NaAuPbSe2 (P2/c, #13) by MACE-MPA-0 (machine-learned potential) -> mean atomic volume 28 Å³/atom
Re4S4Te3Se (R3m, #160), ε_biax = +0.5% in the (0001) plane by rMS-RPBEl -> mean atomic volume 21 Å³/atom